compound	symmetry	case	functional	result
tetragonal Sr$_{2}$MnSnO$_{6}$	I4/m	+2.4% equibiaxial strain in (001), other strain components zero	r²SCAN	lowest optical phonon at the zone centre (negative if imaginary) -72.46 cm⁻¹
ZrPtGa	P63/mmc	+0.75% uniaxial strain along [11-20]	PBEsol	volume 16.8 Å³/atom